Calculated properties

According to r2SCAN + T-matrix and Boltzmann transport, Ni in an interstitial position ($\mathrm{Ni_{i}}$) in c-boron arsenide (neutral, 1e20 defects/cm³) (remark: this method missed its lab check; rough, as an atom is too loosely held to be harmonic) has a mean defect-induced phonon scattering rate at 1.5 THz of 150 ns⁻¹, a mean defect-induced phonon scattering rate at 2 THz of 21 ns⁻¹, a mean defect-induced phonon scattering rate at 3 THz of 8.3 ns⁻¹, a mean defect-induced phonon scattering rate at 4 THz of 14 ns⁻¹, a mean defect-induced phonon scattering rate at 6 THz of 29 ns⁻¹ and a mean defect-induced phonon scattering rate at 8 THz of 25 ns⁻¹.

According to PW6B95-D3(BJ)//ωB97X-D3(BJ), the reactant complex of the gas-phase oxidative addition CuCp + Si2H6 → Cu(SiH3)2Cp (singlet) (remark: not checked against measurements) has a H$_{rel}$ (298 K, separated reactants as zero) of -114.2 kJ mol⁻¹.

At the r2SCAN+rVV10 level, (bis(trimethylsilyl)amido)diethylindium adsorbed on bare Cu(111) (coverage 0.67 per nm², intact) shows a length of the shortest adsorbate-to-surface In-Cu bond of 2.72 Å, a length of the shortest adsorbate-to-surface N-Cu bond of 2.12 Å, a largest Δd(In-N) on adsorption of 0.208 Å, a largest Δd(Si-N) on adsorption of 0.063 Å and a largest Δd(In-C) on adsorption of 0.060 Å.

At the PBEsol (partly with r2SCAN force constants) + T-matrix and Boltzmann transport level, a K atom occupying an In lattice site (KIn) in bixbyite indium(III) oxide (Ia$\bar{3}$, #206) (S6-symmetric In site, charge -2, no free-carrier scattering, 1e20 defects/cm³) (remark: the same calculation in r2SCAN missed its lab check on dopants that give free carriers; the defect's scattering is probably a little low; rough, as an atom is too loosely held to be harmonic) shows an average phonon-defect relaxation rate 1/τ at 0.5 THz, force-constant change only of 0.040 ns⁻¹, an average phonon-defect relaxation rate 1/τ at 1 THz, force-constant change only of 0.81 ns⁻¹, an average phonon-defect relaxation rate 1/τ at 1.5 THz, force-constant change only of 55 ns⁻¹, an average phonon-defect relaxation rate 1/τ at 2 THz, force-constant change only of 20 ns⁻¹, an average phonon-defect relaxation rate 1/τ at 3 THz, force-constant change only of 57 ns⁻¹ and an average phonon-defect relaxation rate 1/τ at 4 THz, force-constant change only of 68 ns⁻¹.

According to ωB97M-V//ωB97X-D3(BJ), dissociative electron attachment to gas-phase MgClI yielding MgI⁻ + Cl (remark: not checked against measurements) has a 0 K thermochemical limit for the reaction of 2.95 eV.

According to DFT-PBEsol, a (001) superlattice of perovskite SrTiO3 and BaTiO3 (3 and 1 cation planes in turn, stress-free, space group Pc, pseudocubic axes a ≤ b) (remark: the same calculation in r2SCAN+rVV10 missed its lab check; the cell is polar, so this may be a frozen ferroelectric's response; omits the quantum motion that keeps real SrTiO3 non-polar) has a soft-mode frequency ω$_{s}$ in the a direction of 95 cm-1, a soft TO mode frequency for E ∥ b of 95 cm-1, an ω$_{soft}$ (E ∥ c) of 35 cm-1, a fractional soft-mode contribution to ε$_{ion}$ along a of 0.26, a fractional soft-mode contribution to ε$_{ion}$ along b of 0.26 and a Δε$_{soft}$/ε$_{ion}$ along c of 0.13.

According to HSE06 ΔSCF on r2SCAN+rVV10 geometries, an F atom (in BF2; bonded to B; one of 2 alike) of reacted BF3 (split into BF2 (on O) and F (on Si)) on SiO$_{2}$ (amorphous, dried, strained and exposed Si, free OH: 1.4/nm²) (coverage 0.69 per nm²) (remark: not checked against measurements; one small patch, and a learned potential made the glass; the surface is metastable, as it has a lower form; other products may be lower) has a F 1s binding energy shift relative to F bonded to B in gas-phase BF$_{3}$ of -1.41 eV.

At the transition-state theory on RPBE with PBEsol's prefactor level, an isolated Cu adatom at the B-type step (triangular microfacet) on Pt(111) (remark: the same calculation in r2SCAN+rVV10 missed its lab check on barriers; the program warned about an electronic state) shows a per-path rate constant for interlayer hopping down the step at 25 °C of 1.1e+06 s⁻¹, a per-path rate constant for interlayer hopping down the step at 100 °C of 2.2e+07 s⁻¹, a per-path rate constant for interlayer hopping down the step at 250 °C of 6.3e+08 s⁻¹ and a per-path rate constant for interlayer hopping down the step at 400 °C of 4.1e+09 s⁻¹.

According to ωB97M-V/SMD//B3LYP-D4 with 12 explicit outer waters, the aqueous half-reaction [RuO3(OH)(H2O)] + H⁺ + e⁻ ⇌ [RuO(OH)4] (remark: the method's mean absolute error on like measurements is 0.19 V; spin-contaminated; a structure keeps a stray imaginary mode) has a standard half-cell reduction potential versus SHE of 1.82 V.

At the HSE06 on r2SCAN geometries level, an H atom (neighbours Zn at 1.65 Å (which has 4 O), Zn at 1.82 Å (5 O); nearest O at 2.73 and 2.73 Å) at interstitial H (charge -1; as H on metal; nearest metals Zn at 1.6 Å, Zn at 1.8 Å, Ga at 3.0 Å, Zn at 3.4 Å and Zn at 3.4 Å) in a-InGaZnO$_{4}$ (cooling rate 3 K/ps) (remark: such values missed their lab check, which had only other elements; a learned potential made the glass; usually not the lowest form at this charge; includes a lasting rearrangement of the glass) shows a ²H quadrupolar coupling constant (C_Q) of 0.042 MHz and an electric-field-gradient (EFG) asymmetry η of 0.75.

At the r2SCAN-D4/SMD//B3LYP-D4 level, the aqueous cleavage of the Si-N bond of SiF3-N(SiH3)2 (a cluster model of silicon nitride) by water (helped by H2SO4) (3 further explicit waters, etchant at 1 mol/L, its parts already together, associative path) (remark: this method missed its lab check; ωB97M-V's Si-N barriers are far below those from measured etch rates) shows a Gibbs energy of activation at 25 °C taken as the largest increase from the reactants or any preceding minimum of 45.1 kJ mol⁻¹ and a common logarithm of the transition-state theory (TST) rate per bond per second with 1 molar pre-associated etchant at 25 °C of 4.9.

At the r2SCAN ΔSCF level, a nitrogen–silicon divacancy (VN–VSi) in β-silicon nitride (P6$_{3}$/m, #176) (charge -3, on the N site with 3 Si at 1.73 Å, atom: Si with 4 N at 1.61 to 1.79 Å, 2.8 Å from the defect) (remark: such values missed their lab check; the frozen core may make Si's shifts 10 to 20% too large) shows a Si 2p binding energy shift with respect to the pristine bulk of -2.40 eV, a Si 2p initial-state CLS vs. defect-free bulk of -2.38 eV and a final-state term of the Si 2p CLS (referenced to the defect-free bulk) of -0.02 eV.